| formula | space group | system | functional | remark | work function [eV] |
|---|---|---|---|---|---|
| MnAl2Ge | - | slab cut parallel to the (001) plane, about 8 Å thick (on the ordered crystal's own axes), with Tl for the outermost Al | HSE06 | doubtful | 3.51 |
| Ag3In | No. 139 | (100) surface, 8.3 Å film | HSE06 | - | 4.20 |